Calculated properties

[PBEsol] Sr₂GeO₄ [P2₁/c, No. 14], P_O defect (site 1 of 4), 1 of 16 replaced: substitution energy = 5.69 eV
[HSE06] Cu₂HfSe₂Te [P1̄, No. 2], I_Se defect (next to 3 Cu and 1 Hf), 1 of 8 replaced (remark: doubtful: it includes the strain energy of another functional's geometry): substitution energy = 1.33 eV
[r²SCAN+D3(BJ)-ATM] Ti3SiN2 [P63/mmc], Al substituting for Si, 1 in 8: substitution energy = 0.03 eV
[r²SCAN+rVV10] La₆RhCo [R3̄, No. 148], Ru_Rh defect, 1 of 4 replaced: substitution energy = 0.74 eV
[OFR2] melilite-type Ca₂MgSi₂O₇, Au_Mg defect, 1 of 4 replaced (remark: doubtful: it includes the strain energy of another functional's geometry): substitution energy = 7.47 eV
[HSE06] Co4GaSe8 [I-4m2], S substituting for Se (4-fold site), 1 in 16: substitution energy = -0.16 eV
[vdW-DF2] CaNiSi₂ [C2/c, No. 15], As_Si defect (4-fold site), 1 of 16 replaced (remark: doubtful: it includes the strain energy of another functional's geometry): substitution energy = 0.14 eV
[HSE06] LuB₂C [Pbam, No. 55], Ge_C defect, 1 of 8 replaced (remark: doubtful: it includes the strain energy of another functional's geometry): substitution energy = 3.85 eV
[HSE06] ScZrRh₂ [Fm3̄m, No. 225], Hf_Zr defect, 1 of 8 replaced: substitution energy = -0.16 eV
[HSE06] InCu₃Ga₄O₈ [Pmm2, No. 25], Pb_Ga defect (site 1 of 2), 1 of 8 replaced: substitution energy = 4.91 eV
[SOGGA] BaMg2Ga6 [Immm], Sr substituting for Ba, 1 in 4 (remark: doubtful: it includes the strain energy of another functional's geometry): substitution energy = 0.10 eV
[r2SCAN] AgIn₃Sn₂S₈ [R3m, No. 160], Br_S defect (next to 1 Ag, 2 In and 1 Sn), 1 of 16 replaced: substitution energy = -0.56 eV
[r²SCAN+rVV10] Li₂PtH₆ [Fm3̄m, No. 225], Cr_Pt defect, 1 of 8 replaced: substitution energy = 4.92 eV
[r²SCAN+D4] Cd2Hg4ZnTe7 [Cm], Bi substituting for Te (site 4 of 7), 1 in 21: substitution energy = 2.06 eV
[r2SCAN] ScI₃, Y_Sc defect in a sheet, 1 of 8 replaced: substitution energy = -0.76 eV
[HSE06] Bi2GeO5 [Cm], Cl substituting for O (site 3 of 4), 1 in 20: substitution energy = 2.12 eV